{"compound": "wz-ZnO with a cation-site Be concentration of 8.33%", "system": "(0001) thin film under -3% biaxial strain, one quasirandom Zn44Be4O48 supercell", "method": "DFT-LDA", "remark": "not checked against measurements", "longitudinal bulk acoustic wave velocity along the c axis, open circuit [km/s]": 7.33}
{"compound": "SiMe3(NEt2) adsorbed on bare monoclinic WO3(001)", "system": "coverage 0.92 per nm², intact", "method": "r2SCAN+rVV10", "remark": "the gap nearly closes, so it's sensitive to the cell and method; at best metastable, as a reacted form is lower in r2SCAN+rVV10", "shortest nonbonded H···W distance between adsorbate H and surface W [angstrom]": 2.74, "largest Δr(Si–N) upon adsorption [angstrom]": 0.026, "largest Δr(Si–C) upon adsorption [angstrom]": 0.013}
{"compound": "In-Ga-Zn oxide (amorphous, 2:1:2 metal atomic ratio)", "system": "In atom (neighbours O at 2.16, 2.16, 2.16 and 2.19 Å; H at 1.96 and 2.18 Å; nearest metal Zn at 3.04 Å; 1.96 Å from the defect) at an O vacancy holding two H (charge +1; as two H on metals; the missing O was bonded to 3 In and 1 Zn; nearest metals In at 2.0 Å, Zn at 2.1 Å, In at 2.3 Å, In at 2.5 Å and Zn at 3.6 Å)", "method": "r²SCAN", "remark": "a learned potential made the glass; the structure isn't a minimum in HSE06; this form is never the stable one in HSE06", "s-channel spin population in the atom's projector augmented-wave sphere [electrons]": -0.008, "p-orbital spin population in the atom's PAW sphere [electrons]": -0.003, "d-projected spin population within the atomic PAW sphere [electrons]": 0.009}
{"compound": "Sn7Ir3", "space_group": "#229", "system": "r2SCAN-optimized geometry", "method": "r2SCAN + SOC + Boltzmann transport with a constant relaxation time", "remark": "the same calculation in r2SCAN missed its lab check on Hall coefficients for a constant mean free path", "ordinary low-field Hall coefficient RH at 295 K (negative for electrons) [×10⁻¹⁰ m³/C]": 52.1}